Computed values

Task: estimate the hybrid DFT (HSE06) result for a (100)-oriented surface of NiCs2Cl5 (space group I4mm) (t_film = 7.2 Å).
Answer: highest spin magnetic moment among all atomic sites 0.983 μ_B

Q: What does r2SCAN+SOC give for the (110) surface of Y3PdZn2 (space group P4/mmm) (5.0 Å film)?
A: The average DOS within approximately ±0.2 eV of the Fermi level is 1.114 states/eV per atom.

Task: estimate the r2SCAN+SOC result for AlIr3V2 (space group P4/mmm).
Answer: average DOS within approximately ±0.2 eV of the Fermi level 0.764 states/eV per atom

Q: What does hybrid DFT (HSE06) give for Au3Mg5 (space group I4/mcm)?
A: The average DOS within approximately ±0.4 eV of the Fermi level is 0.225 states/eV per atom.